Calculated properties

- rutile SnO2 (space group No. 136), point defect Pt_Sn, charge state q = 0: HSE06 hybrid DFT Pt self-force constant along the softest principal axis 39.4 eV/Å², intermediate principal on-site spring constant k_mid of platinum 40.1 eV/Å², on-site spring constant k_max of platinum in the direction of greatest stiffness 52.5 eV/Å²
- diamond cubic Si (space group Fd-3m), Pt on Si's site, charge +1, 1 unpaired electron: HSE06 hybrid DFT (remark: rough, as its electronic state depends on the k-points) Pt self-force constant along the softest principal axis 12.4 eV/Å², intermediate principal on-site spring constant k_mid of platinum 12.4 eV/Å², on-site spring constant k_max of platinum in the direction of greatest stiffness 14.6 eV/Å²